{"compound": "Cu2CdSiSe4", "space_group": "I-42m, #121", "method": "r2SCAN", "static dielectric constant": 11.2}
{"compound": "NaNbS6", "space_group": "Cc, #9", "method": "r2SCAN", "static dielectric constant": 8.8}